First-principles data

[r2SCAN+U] (001) Rb₂Mn(SO₄)₂·6H₂O surface (P2₁/c, No. 14), top layer H (out of OH₂), then a half-occupied layer of H, OH (out of OH₂) and 2 O, from the bulk band edges: electron affinity χ = 1.26 eV
[r2SCAN meta-GGA] indium beta-alumina (Al₁₁InO₁₇), (101̄0) face, top layer In (out of InAl₆O₃), then a half-occupied layer of O, Al₆O₃ (out of InAl₆O₃) and 2 O, from the bulk band edges: electron affinity χ = 1.54 eV
[r2SCAN meta-GGA] (100) ordered Mg₀.₅Zn₀.₅S surface (P4̄m2, No. 115), top layer MgS, then ZnS, from the bulk band edges: electron affinity χ = 3.00 eV
[r2SCAN meta-GGA] Ba₂CaCu₂HgO₆ (Hg1212), (001) face, top layer Hg, then O, from the bulk band edges: electron affinity χ = 4.48 eV
[HSE06 hybrid DFT] (010) CoGeLi₂S₄ surface (Pc, No. 7), top layer LiCoS₂, then S, from the bulk band edges: electron affinity χ = 3.62 eV
[HSE06 hybrid DFT] (100) Er₂S₄Sr surface (Pnma, No. 62), top layer Sr, then S, from the bulk band edges (remark: 4f levels left out): electron affinity χ = 2.49 eV
[r2SCAN+rVV10] LaAsTe (Pnma), (101) surface, ending in LaTe over Te, from the bulk band edges: electron affinity χ = 3.86 eV
[HSE06 hybrid DFT] CdGa4As4Se (R3m), (11-20) surface, ending in CdGa4As4Se over CdGa4As4Se, from the bulk band edges: electron affinity χ = 4.25 eV
[r2SCAN meta-GGA] (110) AgF₈La₂ surface (C2/m, No. 12), top layer F, then Ag, from the bulk band edges: electron affinity χ = 5.95 eV
[HSE06 hybrid DFT] (001) PRhSb surface (P2₁/c, No. 14), top layer Sb, then P, from the bulk band edges: electron affinity χ = 4.26 eV
[r2SCAN meta-GGA] (101̄0) AgLa₃S₇Si surface (P6₃, No. 173), top layer S, then S and La, from the bulk band edges: electron affinity χ = 3.64 eV
[HSE06 hybrid DFT] (001) Cu₉H₂O₂₀P₄ surface (P1̄, No. 2), top layer O (out of CuO), then CuO, P (out of OP), a half-occupied layer of O, a half-occupied layer of O, O (out of OP), H, Cu, Cu (out of CuO) and O, from the bulk band edges: electron affinity χ = 4.38 eV
[HSE06 hybrid DFT] (110) O₂Si surface (Cc, No. 9), top layer O, then SiO, from the bulk band edges: electron affinity χ = 4.49 eV; vs measured: O2Si (phase not stated): electron affinity 0.9 eV
[HSE06 hybrid DFT] dehydroxylated pyrophyllite (Al2Si4O11) (P-1), (001) surface, ending in 2 O over O, from the bulk band edges: electron affinity χ = 1.98 eV
[r2SCAN meta-GGA] (110) Ag₂CdO₄Si surface (I4̄, No. 82), top layer a half-occupied layer of AgCd, then O, from the bulk band edges: electron affinity χ = 4.63 eV
[HSE06 hybrid DFT] (110) AgInSeTe surface (I2₁2₁2₁, No. 24), top layer AgInSe₂, then AgInTe₂, from the bulk band edges: electron affinity χ = 4.80 eV
[r2SCAN meta-GGA] (110) O₆Sr₂TeZn surface (C2/m, No. 12), top layer a half-occupied layer of Zn, then O, from the bulk band edges: electron affinity χ = 3.04 eV
[r2SCAN meta-GGA] NaPr2OsO6 (P21/c), (010) surface, ending in O over O and Pr, from the bulk band edges (remark: 4f levels left out): electron affinity χ = 3.49 eV
[r2SCAN meta-GGA] (001) defect chalcopyrite Al₂HgS₄ surface, top layer a half-occupied layer of Al, then 2 S, from the bulk band edges: electron affinity χ = 5.09 eV
[HSE06 hybrid DFT] LaGaOS2 (Pbcm), (111) surface, ending in GaS2 over O, from the bulk band edges: electron affinity χ = 3.26 eV
[HSE06 hybrid DFT] (100) C₅H₈O₅Zn surface (P2₁/c, No. 14), top layer H, then H, from the bulk band edges: electron affinity χ = 1.00 eV
[HSE06 hybrid DFT] LuWO4 (P2/c), (11-1) surface, ending in O over 2 O, from the bulk band edges: electron affinity χ = 3.34 eV
[HSE06 hybrid DFT] (010) beta-GaLiO₂ surface, top layer GaLiO2, then GaLiO2, from the bulk band edges: electron affinity χ = 2.85 eV
[HSE06 hybrid DFT] (100) Ba₂MnO₆U surface (Fm3̄m, No. 225), top layer a half-occupied layer of Ba₂O₂, then MnUO₄, from the bulk band edges: electron affinity χ = 1.01 eV
[r2SCAN meta-GGA] La2SiO5 (P21/c), (10-1) surface, ending in O over O and La, from the bulk band edges: electron affinity χ = 1.50 eV
[HSE06 hybrid DFT] (001) C₇H₈BNO₂ surface (P2₁2₁2₁, No. 19), top layer H, then CH, H, H, CO, H, BO, C, HN and CH, from the bulk band edges: electron affinity χ = 2.13 eV
[r2SCAN meta-GGA] thenardite (Na2SO4) (Fddd), (001) surface, ending in 2 O over Na2S, from the bulk band edges: electron affinity χ = 1.46 eV
[r2SCAN+rVV10] (102̄) monoclinic MnS₄Sb₂ surface (C2/m, No. 12), top layer Sb, then S, S, S and S, from the bulk band edges: electron affinity χ = 3.39 eV
[r2SCAN meta-GGA] (110) LaN₂OTa surface (Fmmm, No. 69), top layer ON, then La₂Ta₂N₂, from the bulk band edges: electron affinity χ = 3.70 eV
[HSE06 hybrid DFT] (101) ordered In₀.₅Ga₀.₅N surface (I4̄2d, No. 122), top layer a half-occupied layer of N, then In, from the bulk band edges: electron affinity χ = 4.54 eV
[r2SCAN meta-GGA] BaSn2O3 (C2/c), (111) surface, ending in Sn over Ba, from the bulk band edges: electron affinity χ = 2.54 eV
[r2SCAN meta-GGA] (110) AsPSiZn surface (I2₁2₁2₁, No. 24), top layer ZnSiP₂, then ZnSiAs₂, from the bulk band edges: electron affinity χ = 4.01 eV